Calculated properties

[HSE06] tetragonal BaMoO4, ruthenium atom occupying a molybdenum lattice site, 1 of 8 replaced (remark: doubtful): computed largest gap near EF = 2.551 eV [experimental value: undoped BaMoO4 (scheelite, I41/a): optical gap = 4.5 eV (powder, ball-milled 5 h at 500 rpm, crystallite size 24 nm, UV-Vis absorption)]
[HSE06] CsHgAlF6 [P312], neutral mercury self-interstitial, pure-element reservoirs, 27-atom supercell (remark: doubtful: it includes the strain energy of another functional's geometry): E_f = 0.70 eV
[mBEEF] tetragonal SrTiO3 [I4/mcm] (remark: doubtful): directionally averaged hole effective mass (harmonic mean) = 1.278 m₀
[HSE06] Hf5TaFe4 (110) [P4/mmm], film 6.6 angstroms in thickness (remark: doubtful): net spin moment = 0.45 μB/atom
[HSE06] Nb2Pt2Ag5Pd3 [Cm]: computed energy gap = 0.00 eV
[r²SCAN+SOC] AlB2P2As (100) [C2], film 5.1 angstroms in thickness: electron affinity = 4.92 eV
[r2SCAN] FeSi-type RuSi [P213], Br substituting for Si, 1 in 16: a-axis lattice constant = 4.747 Å, average distance from the dopant site to its 13 nearest neighbors = 2.829 Å, change in average atomic volume = 2.465 %
[PBEsol] Zr2N (10-10) [P-3m1], film 11.3 angstroms in thickness: surface energy = 2.43 J/m^2
[PBEsol+DMFT] Ir2Co, (110) slab, thickness ≈ 9 Å, indexed as {100} in the underlying cubic cell, Fe substituted for the outermost Co: largest persistent d-electron local moment in the paramagnet = 2.140 μ_B, largest equal-time local magnetic moment of any d shell = 2.558 μ_B
[LDA] ZrSiO4 [I41/amd], Rh substituting for Si, 1 in 6 (remark: doubtful: it includes the strain energy of another functional's geometry): substitution energy E_sub = 9.56 eV
[PET-OMat-S (machine-learned potential)] Co4Pt2Cu [R-3m], (11-20) surface, 3.9 Å film: surface energy = 2.07 J/m^2
[PBEsol] Ba3IrC3N3 [P63/m]: computed direct gap Eg,dir = 1.178 eV
[MACE-MPA-0 (machine-learned potential)] CeCu2Si2 [I4/mmm]: formation energy = -0.57 eV atom⁻¹
[HSE06] LaZnSi [P-6m2], (11-20) surface, 10.4 Å film: computed energy gap = 0.00 eV
[r2SCAN] MnSe [I-4m2]: largest atomic spin magnetic moment = 4.383 μ_B
[HISS] YbRu2Si2 [I4/mmm], neutral missing silicon atom, 25-atom simulation cell: density of states N(E) averaged over approximately EF ± 0.4 eV = 0.391 states/eV per atom
[HSE06] HfO2 (100) [Pmn2_1], film 8.5 angstroms in thickness: electron affinity = 1.70 eV [experimental value: HfO2 (phase not stated): electron affinity = 2.5 eV]
[r2SCAN] HfAuN [I4/mmm], (100) surface, 7.7 Å film: nearest-neighbor distance averaged over all atoms = 2.270 Å, slab thickness between the outermost nuclei = 6.182 Å, minimum distance between any two atoms = 1.997 Å
[PET-OMAD-S (machine-learned potential)] NiAlNO (101) [P4/nmm], film 9.4 angstroms in thickness: surface energy = 0.79 J/m^2
[HSE06] Al3BP2As2 [Pmm2], tin atom occupying an aluminum lattice site (next to 4 As), 1 of 12 replaced: computed largest gap near EF = 1.246 eV, computed ε(lowest unoccupied) − ε(highest occupied) = 0.000 eV
[HSE06] Y3Cu (110) [P4/mmm], film 12.2 angstroms in thickness: density of states N(E) averaged over approximately EF ± 0.2 eV = 1.209 states/eV per atom
[r²SCAN+D3(BJ)] CuO2 [R-3m], 2D form, layer count 4: energy of cleavage = 0.61 J/m^2
[PBEsol+DMFT] PdPbF6 [R-3m], neutral hydrogen in an interstitial position, 32-atom simulation cell: largest persistent d-electron local moment in the paramagnet = 0.886 μ_B, largest equal-time local magnetic moment of any d shell = 1.171 μ_B
[PBEsol] Ti5Ru4Zn [P4/mmm]: min. optical phonon freq. at Γ (imag. as negative) = 71.43 cm-1
[r2SCAN] InAl5PAs5 [P3m1], cadmium atom occupying an indium lattice site, 1 of 4 replaced: a-axis lattice constant = 4.013 Å, c = 20.02 Å, average distance from the dopant site to its 4 nearest neighbors = 2.571 Å, change in average atomic volume = -0.306 %
[r2SCAN] FeBi2SnO6 (010) [P2_1/c], film 6.0 angstroms in thickness: net spin moment = 0.40 μB/atom
[PBEsol] NbRuPt2 [P4/mmm], molybdenum atom occupying a ruthenium lattice site, 1 of 8 replaced: density of states N(E) averaged over approximately EF ± 0.4 eV = 0.616 states/eV per atom
[AM05] LiTaF6 [R-3], lead atom occupying a lithium lattice site, 1 of 4 replaced: M_tot per cell = 1 μ_B, largest atomic spin magnetic moment = 0.253 μ_B
[r2SCAN] Pt7Ag5 (001) [C2/m], film 6.9 angstroms in thickness: surface energy = 1.38 J/m^2
[vdW-DF3-opt2] GeS2 [Fdd2], (010) surface, 15.0 Å film: computed energy gap = 1.54 eV [experimental value: bulk GeS2 (phase not stated): band gap = 3.4 eV]
[LDA] SrSc4Zn5, (110) film, about 7 Å thick (on the ordered crystal's own axes), with Ca for the outermost Sr: electron work function = 3.06 eV
[HSE06] CaCuAs (10-10) [P-62m], film 17.5 angstroms in thickness: electron affinity = 2.27 eV